Simulation summary

Q: What does PBEsol give for Sr2Mo2CP2 (space group C2/m) (-1% biaxial strain in the (100) plane)?
A: The N(E) within ~0.2 eV of EF is 0.633 states/eV per atom, the E_strained − E_unstrained is 1.596 meV atom⁻¹ and the average in-plane stress (tensile positive) is -1.239 GPa.

Task: estimate the rVV10 result for InGa2B2Bi5 (space group R3m) (+3.6% biaxial strain in the (0001) plane).
Answer: N(E) within ~0.2 eV of EF 0.222 states/eV per atom

Q: What does LDA give for RhCu7 (space group Fm-3m)?
A: The N(E) within ~0.2 eV of EF is 0.452 states/eV per atom.

Q: What does PBEsol give for ordered YAs₀.₂₅Sb₀.₇₅ (space group No. 65)?
A: The N(E) within ~0.2 eV of EF is 0.148 states/eV per atom.